Calculated properties

[DFT (r2SCAN)] LiSn₂SeS₃ (space group R3̄m, rhombohedral): ħω_p = 2.50 eV, root mean square (RMS) electron velocity on the Fermi surface = 4.00 ×10⁵ m/s, ρ0λ product = 33.0 ×10⁻¹⁶ Ω m², lowest Drude plasma frequency = 2.42 eV, largest intraband plasma frequency = 2.67 eV, ρλ product along the best axis = 26.7 ×10⁻¹⁶ Ω m²
[r2SCAN+rVV10] RhBi₃ (space group Pnma, orthorhombic): ħω_p = 3.42 eV, root mean square (RMS) electron velocity on the Fermi surface = 4.83 ×10⁵ m/s, ρ0λ product = 21.4 ×10⁻¹⁶ Ω m², lowest Drude plasma frequency = 2.81 eV, largest intraband plasma frequency = 4.22 eV, ρλ product along the best axis = 14.9 ×10⁻¹⁶ Ω m²
[DFT (r2SCAN)] Pd3Au2Zn (space group Cmmm): ħω_p = 5.73 eV, root mean square (RMS) electron velocity on the Fermi surface = 8.79 ×10⁵ m/s, ρ0λ product = 13.7 ×10⁻¹⁶ Ω m², lowest Drude plasma frequency = 5.65 eV, largest intraband plasma frequency = 5.82 eV, ρλ product along the best axis = 13.4 ×10⁻¹⁶ Ω m²
[DFT (r2SCAN)] Y₄ScAg₅ (space group P4/mmm, tetragonal): ħω_p = 4.61 eV, root mean square (RMS) electron velocity on the Fermi surface = 5.68 ×10⁵ m/s, ρ0λ product = 13.5 ×10⁻¹⁶ Ω m², lowest Drude plasma frequency = 3.90 eV, largest intraband plasma frequency = 4.92 eV, ρλ product along the best axis = 11.7 ×10⁻¹⁶ Ω m²
[DFT (r2SCAN)] SrLaB12 (space group Fm-3m): ħω_p = 4.00 eV, root mean square (RMS) electron velocity on the Fermi surface = 9.03 ×10⁵ m/s, ρ0λ product = 28.1 ×10⁻¹⁶ Ω m²
[DFT (r2SCAN)] V₄Cr₃Fe₂ (space group P3̄m1, trigonal): ħω_p = 2.36 eV, root mean square (RMS) electron velocity on the Fermi surface = 1.87 ×10⁵ m/s, ρ0λ product = 19.9 ×10⁻¹⁶ Ω m², lowest Drude plasma frequency = 1.34 eV, largest intraband plasma frequency = 2.73 eV, ρλ product along the best axis = 14.7 ×10⁻¹⁶ Ω m²
[DFT (r2SCAN)] Hf4CuAlN2 (space group P-6m2): ħω_p = 3.47 eV, root mean square (RMS) electron velocity on the Fermi surface = 4.29 ×10⁵ m/s, ρ0λ product = 19.9 ×10⁻¹⁶ Ω m², lowest Drude plasma frequency = 2.02 eV, largest intraband plasma frequency = 4.00 eV, ρλ product along the best axis = 14.9 ×10⁻¹⁶ Ω m²
[DFT (r2SCAN)] HfMn₄Al₈ (space group I4/mmm, tetragonal): ħω_p = 3.42 eV, root mean square (RMS) electron velocity on the Fermi surface = 3.80 ×10⁵ m/s, ρ0λ product = 18.8 ×10⁻¹⁶ Ω m², lowest Drude plasma frequency = 3.03 eV, largest intraband plasma frequency = 3.60 eV, ρλ product along the best axis = 17.5 ×10⁻¹⁶ Ω m²
[r2SCAN+rVV10] Y₆BeBr₁₀ (space group P1̄, triclinic): ħω_p = 1.57 eV, root mean square (RMS) electron velocity on the Fermi surface = 2.53 ×10⁵ m/s, ρ0λ product = 54.5 ×10⁻¹⁶ Ω m², lowest Drude plasma frequency = 1.11 eV, largest intraband plasma frequency = 1.94 eV, ρλ product along the best axis = 36.8 ×10⁻¹⁶ Ω m²
[DFT (r2SCAN)] Cu5Ga3 (space group Cmmm): ħω_p = 8.14 eV, root mean square (RMS) electron velocity on the Fermi surface = 11.0 ×10⁵ m/s, ρ0λ product = 8.59 ×10⁻¹⁶ Ω m², lowest Drude plasma frequency = 7.78 eV, largest intraband plasma frequency = 8.37 eV, ρλ product along the best axis = 8.30 ×10⁻¹⁶ Ω m²
[DFT (r2SCAN)] Ca₂IrAgC (space group P4/mmm, tetragonal): ħω_p = 4.75 eV, root mean square (RMS) electron velocity on the Fermi surface = 7.35 ×10⁵ m/s, ρ0λ product = 16.4 ×10⁻¹⁶ Ω m², lowest Drude plasma frequency = 2.49 eV, largest intraband plasma frequency = 7.43 eV, ρλ product along the best axis = 6.87 ×10⁻¹⁶ Ω m²
[DFT (r2SCAN)] La₅Ga₂Sn (space group I4/mcm, tetragonal): ħω_p = 1.63 eV, root mean square (RMS) electron velocity on the Fermi surface = 2.29 ×10⁵ m/s, ρ0λ product = 44.9 ×10⁻¹⁶ Ω m², lowest Drude plasma frequency = 1.48 eV, largest intraband plasma frequency = 1.90 eV, ρλ product along the best axis = 33.7 ×10⁻¹⁶ Ω m²
[r2SCAN+rVV10] Bi₃Se₄ (space group Cmmm, orthorhombic): ħω_p = 4.84 eV, root mean square (RMS) electron velocity on the Fermi surface = 8.36 ×10⁵ m/s, ρ0λ product = 19.3 ×10⁻¹⁶ Ω m², lowest Drude plasma frequency = 4.37 eV, largest intraband plasma frequency = 5.10 eV, ρλ product along the best axis = 18.1 ×10⁻¹⁶ Ω m²
[DFT (r2SCAN)] Mn₃Co (space group P4/mmm, tetragonal): ħω_p = 3.67 eV, root mean square (RMS) electron velocity on the Fermi surface = 3.17 ×10⁵ m/s, ρ0λ product = 12.4 ×10⁻¹⁶ Ω m², lowest Drude plasma frequency = 3.55 eV, largest intraband plasma frequency = 3.73 eV, ρλ product along the best axis = 12.3 ×10⁻¹⁶ Ω m²
[DFT (r2SCAN)] ZrAg₂ (space group I4/mmm, tetragonal): ħω_p = 2.97 eV, root mean square (RMS) electron velocity on the Fermi surface = 4.71 ×10⁵ m/s, ρ0λ product = 27.0 ×10⁻¹⁶ Ω m², lowest Drude plasma frequency = 2.36 eV, largest intraband plasma frequency = 3.24 eV, ρλ product along the best axis = 22.3 ×10⁻¹⁶ Ω m²
[DFT (r2SCAN)] Zr₂CoCu (space group P2₁/m, monoclinic): ħω_p = 2.32 eV, root mean square (RMS) electron velocity on the Fermi surface = 2.26 ×10⁵ m/s, ρ0λ product = 23.1 ×10⁻¹⁶ Ω m², lowest Drude plasma frequency = 2.30 eV, largest intraband plasma frequency = 2.35 eV, ρλ product along the best axis = 21.8 ×10⁻¹⁶ Ω m²
[DFT (r2SCAN)] SrPt2In5 (space group Immm): ħω_p = 4.57 eV, root mean square (RMS) electron velocity on the Fermi surface = 8.64 ×10⁵ m/s, ρ0λ product = 21.5 ×10⁻¹⁶ Ω m², lowest Drude plasma frequency = 4.08 eV, largest intraband plasma frequency = 5.07 eV, ρλ product along the best axis = 17.0 ×10⁻¹⁶ Ω m²
[DFT (r2SCAN)] Ag6GaAl5 (space group C2/m): ħω_p = 7.18 eV, root mean square (RMS) electron velocity on the Fermi surface = 10.3 ×10⁵ m/s, ρ0λ product = 10.4 ×10⁻¹⁶ Ω m², lowest Drude plasma frequency = 6.24 eV, largest intraband plasma frequency = 7.87 eV, ρλ product along the best axis = 8.70 ×10⁻¹⁶ Ω m²
[DFT (r2SCAN)] TiMnFeSn (space group F4̄3m, cubic): ħω_p = 3.01 eV, root mean square (RMS) electron velocity on the Fermi surface = 3.46 ×10⁵ m/s, ρ0λ product = 21.9 ×10⁻¹⁶ Ω m², transport spin polarization Pt = 70 %
[DFT (r2SCAN)] Sr₃Ag₂Ga₄ (space group C2/m, monoclinic): ħω_p = 3.57 eV, root mean square (RMS) electron velocity on the Fermi surface = 5.10 ×10⁵ m/s, ρ0λ product = 21.7 ×10⁻¹⁶ Ω m², lowest Drude plasma frequency = 2.59 eV, largest intraband plasma frequency = 4.27 eV, ρλ product along the best axis = 15.6 ×10⁻¹⁶ Ω m²
[DFT (r2SCAN)] VCoRh₂ (space group P4/mmm, tetragonal): ħω_p = 4.96 eV, root mean square (RMS) electron velocity on the Fermi surface = 4.50 ×10⁵ m/s, ρ0λ product = 10.1 ×10⁻¹⁶ Ω m², lowest Drude plasma frequency = 4.45 eV, largest intraband plasma frequency = 5.20 eV, ρλ product along the best axis = 9.20 ×10⁻¹⁶ Ω m²
[r2SCAN+rVV10] AuInSb (space group P3m1, trigonal): ħω_p = 8.25 eV, root mean square (RMS) electron velocity on the Fermi surface = 11.2 ×10⁵ m/s, ρ0λ product = 8.41 ×10⁻¹⁶ Ω m², lowest Drude plasma frequency = 7.81 eV, largest intraband plasma frequency = 8.46 eV, ρλ product along the best axis = 8.09 ×10⁻¹⁶ Ω m²
[DFT (r2SCAN)] La₅CoIn (space group P4/mmm, tetragonal): ħω_p = 2.11 eV, root mean square (RMS) electron velocity on the Fermi surface = 2.04 ×10⁵ m/s, ρ0λ product = 24.9 ×10⁻¹⁶ Ω m², lowest Drude plasma frequency = 2.00 eV, largest intraband plasma frequency = 2.16 eV, ρλ product along the best axis = 23.8 ×10⁻¹⁶ Ω m²
[DFT (r2SCAN)] La₆RuGa₂ (space group P6̄2m, hexagonal): ħω_p = 2.30 eV, root mean square (RMS) electron velocity on the Fermi surface = 2.45 ×10⁵ m/s, ρ0λ product = 25.0 ×10⁻¹⁶ Ω m², lowest Drude plasma frequency = 2.24 eV, largest intraband plasma frequency = 2.42 eV, ρλ product along the best axis = 23.0 ×10⁻¹⁶ Ω m²
[DFT (r2SCAN)] MnPt2 (space group I41/amd): ħω_p = 3.30 eV, root mean square (RMS) electron velocity on the Fermi surface = 4.30 ×10⁵ m/s, ρ0λ product = 21.7 ×10⁻¹⁶ Ω m², lowest Drude plasma frequency = 2.08 eV, largest intraband plasma frequency = 3.76 eV, ρλ product along the best axis = 16.6 ×10⁻¹⁶ Ω m²
[DFT (r2SCAN)] SrPtP (space group P6̄m2, hexagonal): ħω_p = 5.13 eV, root mean square (RMS) electron velocity on the Fermi surface = 7.57 ×10⁵ m/s, ρ0λ product = 15.4 ×10⁻¹⁶ Ω m², lowest Drude plasma frequency = 1.52 eV, largest intraband plasma frequency = 6.18 eV, ρλ product along the best axis = 11.0 ×10⁻¹⁶ Ω m²
[DFT (r2SCAN)] Hf₂Cr₄Zn₃C₃ (space group C2/c, monoclinic): ħω_p = 1.38 eV, root mean square (RMS) electron velocity on the Fermi surface = 1.44 ×10⁵ m/s, ρ0λ product = 42.3 ×10⁻¹⁶ Ω m², lowest Drude plasma frequency = 1.31 eV, largest intraband plasma frequency = 1.50 eV, ρλ product along the best axis = 38.6 ×10⁻¹⁶ Ω m²
[DFT (r2SCAN)] YMg₃Ni₇Rh (space group R3m, rhombohedral): ħω_p = 3.07 eV, root mean square (RMS) electron velocity on the Fermi surface = 2.37 ×10⁵ m/s, ρ0λ product = 14.2 ×10⁻¹⁶ Ω m², lowest Drude plasma frequency = 2.89 eV, largest intraband plasma frequency = 3.15 eV, ρλ product along the best axis = 13.6 ×10⁻¹⁶ Ω m²
[DFT (r2SCAN)] La₂Rh₂Al (space group Cmce, orthorhombic): ħω_p = 3.14 eV, root mean square (RMS) electron velocity on the Fermi surface = 3.11 ×10⁵ m/s, ρ0λ product = 16.7 ×10⁻¹⁶ Ω m², lowest Drude plasma frequency = 2.97 eV, largest intraband plasma frequency = 3.27 eV, ρλ product along the best axis = 15.5 ×10⁻¹⁶ Ω m²
[DFT (r2SCAN)] Dy₂Au₂In (space group P4/mbm, tetragonal): ħω_p = 3.92 eV, root mean square (RMS) electron velocity on the Fermi surface = 4.66 ×10⁵ m/s, ρ0λ product = 17.1 ×10⁻¹⁶ Ω m², lowest Drude plasma frequency = 2.96 eV, largest intraband plasma frequency = 5.34 eV, ρλ product along the best axis = 9.65 ×10⁻¹⁶ Ω m²
[DFT (r2SCAN)] Cu4Au2Ga (space group Cmmm): ħω_p = 6.29 eV, root mean square (RMS) electron velocity on the Fermi surface = 7.87 ×10⁵ m/s, ρ0λ product = 10.5 ×10⁻¹⁶ Ω m², lowest Drude plasma frequency = 5.49 eV, largest intraband plasma frequency = 7.00 eV, ρλ product along the best axis = 8.96 ×10⁻¹⁶ Ω m²
[DFT (r2SCAN)] NiGaAl (space group Pnma, orthorhombic): ħω_p = 5.61 eV, root mean square (RMS) electron velocity on the Fermi surface = 7.22 ×10⁵ m/s, ρ0λ product = 11.7 ×10⁻¹⁶ Ω m², lowest Drude plasma frequency = 4.98 eV, largest intraband plasma frequency = 6.02 eV, ρλ product along the best axis = 10.0 ×10⁻¹⁶ Ω m²